SrCuZnGa (R3m) by DFT (r2SCAN) => density ρ 5.436 g/cm³, average distance from each atom to its closest neighbor 2.662 Å, length of lattice vector a 4.274 Å, c-axis length 16.58 Å, mean distance d_avg of the 6 nearest atoms from the Cu site 2.540 Å